Computed values

Q: What does HSE give for chalcopyrite silver indium ditelluride?
A: The calculated least direct gap is 0.95 eV.
When it is measured, the smallest direct gap is 1.12 eV (300 K, absorption).

Task: estimate the r²SCAN+rVV10 result for a (211)-oriented Ta5SiSb2 surface in I4/mcm.
Answer: surface energy 1.93 J/m²

Q: What does r²SCAN give for the (100) surface of La12Ni5Bi in Immm (no spin)?
A: The surface energy is 0.71 J/m².

Q: What does r²SCAN with spin-orbit coupling give for CdMgTe4 in R-3 (temperature: 900, doping: 19)?
A: The conductivity mass with 10¹⁹ electrons per cm³ at 900 K is 1.92 mₑ, the peak power factor with electrons at 900 K for 10 fs is 18.7 μW/(cm K²), the peak power factor with electrons at 900 K for 10 fs along the best axis is 19.1 μW/(cm K²), the conductivity mass with 10¹⁹ holes per cm³ at 900 K is 0.62 mₑ, the peak power factor with holes at 900 K for 10 fs is 44.5 μW/(cm K²) and the peak power factor with holes at 900 K for 10 fs along the best axis is 44.7 μW/(cm K²).

Q: What does r²SCAN give for AlBe4Pd in F-43m?
A: The shear modulus is 137 GPa and the Young's modulus is 315 GPa.

Q: What does HSE give for CaAl2O4 in Fd-3m?
A: The calculated band gap is 5.95 eV.

Task: estimate the GGA-PBEsol result for Al2Tc in P6_222.
Answer: resistivity at 300 K 50.1 μΩ cm

Q: What does G0W0 with spin-orbit coupling give for Hg4K3RbSb4Te10Se2 in Pm?
A: The calculated band gap is 1.63 eV.

Task: estimate the HSE result for Sn2BaO5 in Cmce.
Answer: calculated least direct gap 3.33 eV, density 6.49 g/cm³ and energy above competing phases 106 meV/atom

Q: What does Boltzmann equation in r²SCAN+rVV10 give for CdRbCsSiSe4 in Pca2_1 (temperature: 300)?
A: The mean lattice thermal conductivity at 300 K by the Boltzmann equation in r2SCAN is 0.33 W/(m K), the mean width of the phonons, as a share of their frequency, in r2SCAN with dispersion forces at 300 K is 6.0 % and the share of the lattice thermal conductivity that is tunnelling between modes in r2SCAN with dispersion forces at 300 K is 60 %.

Q: What does r²SCAN with independent particles and HSE06's gap, where absorption reaches 1 per μm give for Ti3Mg2O8 in Pmn2_1 (gap: HSE06, wavelength: 589, thickness: 500) (remark: by direct transitions alone, 0.27 eV above the indirect gap)?
A: The photon energy at which absorption reaches 1 per μm is 4.72 eV.

Task: estimate the DD-r²SCANH with spin-orbit coupling result for Cu6NaKS4 in R-3m.
Answer: calculated band gap 2.21 eV